Computed values

[DFT (r2SCAN)] Ta3N5 (Cmcm), interstitial Cl: closest chlorine–tantalum distance, charge state -1 = 2.49 Å